Simulation summary

WMn2Si in Fm-3m, (110) surface, 4.1 Å film by hybrid DFT (HSE06) (remark: doubtful) -> WF 4.8 eV
Zr2CoGa3, (10-10) slab, thickness t ≈ 9 Å (ordered-cell indices), Sn substitution at the outermost Ga sites by DFT (r2SCAN) -> WF 3.8 eV